Computed values

O vacancy with added N near the amorphous Al2O3/amorphous InGaZn4O7 interface, 0.2 Å deep in a-Al2O3, measured from interface 1; TASK (remark: one site in one model; a metastable level in HSE06; the glass itself may hold the carrier; the same calculation in HSE06 missed its lab check); transition level above valence band of amorphous InGaZn4O7 (+1/0): 0.23 eV; transition level above valence band of amorphous InGaZn4O7 (0/-1): 0.40 eV
(101)-oriented α-cristobalite SiO2 with a single-silanol surface concentration of 4.9 × 10¹⁴ cm⁻², surface O atom (bonded to Si, and to Si of the adsorbate; level with the adsorbate-free surface's top heavy atom) beside the adsorbed product of the step O-H* + SiMe3(NC4H8) → O-SiMe2(NC4H8)* + CH4, adsorbed at a surface density of 0.61 × 10¹⁴ per cm²; r2SCAN+rVV10 (remark: the product may have lower forms); bond length O-Si: 1.61 Å; bond length O-Si (to the adsorbate): 1.64 Å
O interstitial in low-density amorphous InGaZnO4 (5.24 g/cm³), at the position where it settles into a peroxide moiety at charge 0, one O bridging In atoms at 2.15 and 2.43 Å, the other bridging In atoms at 2.15 and 2.23 Å; r2SCAN (remark: a learned potential made the glass; not checked against measurements, and a related check on crystals missed; the RPA puts such levels lower in energy; one site in one model; includes a lasting rearrangement of the glass); transition level below conduction band (0/-2): 0.96 eV
clean cobalt (0001) surface, reaction aniline → C6H6N* + H* (by C-H scission), A = 0.84 nm² per cell; rev-vdW-DF2//r2SCAN+rVV10 (remark: not checked against measurements); reaction energy (from the separated reactants to the adsorbed products): -1.21 eV
amorphous In-Ga-Zn oxide (In:Ga:Zn = 3:2:1), In atom (bonded to 5 O; 2.86 Å from the defect) at an O vacancy (charge 0; the missing O was bonded to 2 In and 2 Ga; nearest metals In at 1.9 Å, Ga at 2.2 Å, In at 2.3 Å, Ga at 2.4 Å and In at 2.9 Å); r2SCAN (remark: such values missed their lab check, which had only other elements; a learned potential made the glass); quadrupole coupling C_Q of ¹¹⁵In: 87 MHz; field-gradient asymmetry η: 0.35
gas-phase reaction [Li(NEt2)]2 → 2 Li(NEt2); a collision-limit estimate on ωB97M(2)//PBE0-D3(BJ) (remark: not checked against measurements); log10 of an upper bound on the high-pressure rate constant in s⁻¹ (200 °C): -4.7; log10 of an upper bound on the high-pressure rate constant in s⁻¹ (300 °C): -0.6; log10 of an upper bound on the high-pressure rate constant in s⁻¹ (400 °C): 2.2
SiBrCH3 adsorbed on the silicon-terminated (021) face of the C49 polymorph of TiSi2 (a axis shortest, b axis longest); rev-vdW-DF2 (remark: this method missed its lab check; some starts fell apart, so it may be short-lived); formation energy (against CH4(g), SiH4(g), HBr(g) and H2(g)): -1.39 eV
N on O's site in amorphous In-Zn oxide (In:Zn = 2:1), at an O site originally bonded to In at 2.11 Å, In at 2.14 Å, In at 2.16 Å, Zn at 2.39 Å; HSE06 (relaxed in HSE06) (remark: a learned potential made the glass; not checked against measurements, and a related check on crystals missed; one site in one model); reaction energy of filling the O vacancy (negative if favourable) (from ½N2, charge 0 when empty and -1 when filled, Fermi level at the conduction band minimum): 1.53 eV; reaction energy of filling the O vacancy (negative if favourable) (from ½N2, charge +2 when empty and -1 when filled, Fermi level at the conduction band minimum): 3.37 eV